Simulation summary

PBEsol (partly with r2SCAN force constants) + T-matrix and Boltzmann transport run on GaN (gallium nitride), Hf incorporated on the Ga sublattice (HfGa), charge +1, no free-carrier scattering, 1e20 defects/cm³ (remark: the same calculation in r2SCAN missed its lab check on dopants that give free carriers; the defect's scattering is probably a little low; from a small supercell, whose images affect the defect strongly) finished: phonon thermal conductivity normal to the c-axis at 300 K = 102 W m-1 K-1, κL ∥ c at 300 K = 97.3 W m-1 K-1
RPBE//rev-vdW-DF2 run on the reaction SiClN(CH3)2* → SiN(CH3)2* + Cl* on Si-terminated C54-TiSi2(111) (remark: not checked against measurements) finished: reaction energy with each species adsorbed separately = 0.32 eV
RPBE//r2SCAN+rVV10 run on bare W(110) surface, TiCl4 adsorbed, 1.13 nm² cell (remark: not checked against measurements) finished: molecular ΔE_ads (negative for binding) = -1.59 eV
HSE06 on r2SCAN geometries run on a-InGaZnO4 (low density, 5.53 g/cc), O atom (bonded to 2 In and 1 Zn; 3.54 Å from the defect) at interstitial H (charge +1; as a hydroxyl; nearest metals In at 2.6 Å, In at 2.6 Å, Ga at 2.8 Å, Zn at 3.1 Å and In at 3.1 Å) (remark: such values missed their lab check; a learned potential made the glass; includes a lasting rearrangement of the glass) finished: electric quadrupole coupling constant C_Q of the O-17 nucleus = 5.70 MHz
transition-state theory on optB88-vdW//r2SCAN+rVV10 run on bare Ru(0001) surface, reaction HfCp(NMe2)3 → C11H22HfN3* + H* (by C-H scission; HfCp(NMe2)3 = (cyclopentadienyl)tris(dimethylamido)hafnium) at a full inhibitor layer of HCOOH (bound by HCOOH → CHO2* + ½ H2; 7.6 per nm²), 1.57 nm² cell, gas at 10 Pa (remark: not checked against measurements; a product has no bond to the surface, and might desorb; an unconfirmed saddle; the inhibitors move aside, over an unknown barrier; with estimated vibrations) finished: lg(k_rev/s⁻¹), T = 250 °C = 12.7
rev-vdW-DF2 run on α-cristobalite SiO2(101) surface with 4.9 NH2/nm², band of the Si-N stretch of NH2 bonded to Hf and Si (mixed with the motion of the slab's own bonds; 2 modes per cell) at the reacting site after the step N-H* + HfCl4 → N-HfCl3* + HCl, 1.6 nm² cell (remark: such values missed their lab check in r2SCAN+rVV10; one of several forms of this termination; the product may have lower forms) finished: harmonic vibrational frequency (intensity-weighted average) = 806 cm⁻¹
PBEsol run on Ni-Al compound NiAl (No. 221), randomly located carbon interstitial defects (C_i), 6.1 per 100 lattice sites, begun on the site that a learned potential chose (remark: the interstitials may not be on their most stable site; many interstitials left their starting site) finished: calculated density = 5.87 g/cm^3, volume dilatation referred to a perfect lattice of as many sites (uncertain by no less than 0.5 percentage points) = 5.4 %
r2SCAN ΔSCF on r2SCAN+rVV10 geometries run on OH-terminated amorphous Al2O3 (7.2 OH nm⁻²), O atom (bonded to H and C, and to Al of the surface) of intact adsorbed EtOH, coverage 0.90 per nm² (remark: not checked against measurements; one small patch, and a learned potential made the glass; the surface is metastable, as it has a lower form) finished: core-level O 1s binding-energy shift (relative to O bonded to H and C in gaseous EtOH) = 0.95 eV, initial-state part of the O 1s shift (relative to O bonded to H and C in gaseous EtOH) = 2.24 eV, final-state (screening) part of the O 1s shift (relative to O bonded to H and C in gaseous EtOH) = -1.29 eV
r2SCAN run on amorphous In-Zn oxide (In:Zn = 1:2), In atom (bonded to 6 O; 3.83 Å from the defect) at an O vacancy holding one H (charge -1; as H on metal; the missing O was bonded to 1 In and 2 Zn; nearest metals Zn at 1.8 Å, Zn at 2.0 Å, In at 2.2 Å, In at 3.2 Å and Zn at 3.3 Å) (remark: such values missed their lab check, which had only other elements; a learned potential made the glass; it may ionize in a larger cell; metals trap two of the electrons, and in HSE06 such forms are almost never as stable as charge +1) finished: ¹¹⁵In quadrupole coupling C_Q (eQV_zz/h) = 126 MHz, asymmetry ηQ of the quadrupole coupling tensor = 0.70
r2SCAN on r2SCAN+rVV10 geometries run on Si(100)-(2×1), with one OH and one H on each dimer, and every OH on the same side of the row, surface Si atom (bonded to H and 2 Si, and to F of the adsorbate; 1.5 Å below the adsorbate-free surface's top heavy atom) beside reacted SF6 (split into F4S (with no bond to the surface) and 2 × F (on Si)), coverage 0.85 per nm² (remark: other products may be lower) finished: Bader atomic charge q(Si) in the electronic ground state = 1.35 e, Bader charge on Si in the core-hole state, including the charge of the hole = 0.50 e
r2SCAN ΔSCF on r2SCAN+rVV10 geometries run on hydroxylated anatase TiO2(001), with 4.7 terminal OH per nm², surface Ti atom (bonded to 4 O, and to O of the adsorbate; 1.5 Å below the adsorbate-free surface's top heavy atom) beside the adsorbed product of the step OH* + CF3COOH → O2CCF3* + H2O, coverage 0.78 per nm² (remark: its lab check passed, but had no case like this; the real surface's full reconstruction is left out; the product may have lower forms; less sure for a transition metal in a compound) finished: titanium 2p3/2 core-electron binding energy shift (ΔCEBE) from the same level in the substrate = -0.07 eV, initial-state Ti 2p3/2 chemical shift referenced to the substrate signal = -0.27 eV, final-state (screening) contribution to the Ti 2p3/2 binding energy shift from the substrate line = 0.20 eV
ωB97M-V//ωB97X-D3(BJ) run on gas-phase dissociation SbH2Ph⁻ → SbH2 + Ph⁻ (remark: not checked against measurements; the ion is at best metastable) finished: fragmentation energy at 0 K = 1.30 eV
HSE06 on r2SCAN geometries run on amorphous In-Zn oxide (In:Zn = 1:1), O atom (bonded to 4 In; 3.98 Å from the defect) at an O vacancy (charge +2; the missing O was bonded to 3 In; nearest metals In at 1.9 Å, In at 2.1 Å, In at 2.6 Å, Zn at 2.9 Å and Zn at 3.3 Å) (remark: such values missed their lab check; a learned potential made the glass) finished: electric quadrupole coupling constant C_Q of the O-17 nucleus = 1.56 MHz
r2SCAN run on Cu (No. 225), Nb_Cu at the (111) extrinsic stacking fault (remark: not checked against measurements) finished: segregation energy at the site closest to the fault plane (negative = bound) = -0.031 eV
transition-state theory on optB88-vdW//r2SCAN+rVV10 run on amorphous HfO2 surface with an OH density of 6.7 nm⁻², tetrakis(dimethylamido)hafnium adsorbed on a full inhibitor layer of hexanethiol (bound by HexSH + OH* → C6H13S* + H2O; 4.2 per nm²), less one molecule per cell,, 1.19 nm² cell, gas at 10 Pa (remark: not checked against measurements; one patch of a glass that a learned potential made; the reference layer relaxed to a lower form; with estimated vibrations) finished: log10(θ) at adsorption-desorption equilibrium for the intact molecule, 250 °C, reactions ignored = -5.5
ωB97X-D3(BJ) run on gaseous WMe6⁺, doublet, rearranged, cation of: hexamethyltungsten finished: minimum internuclear distance r_min(W–C) = 2.044 Å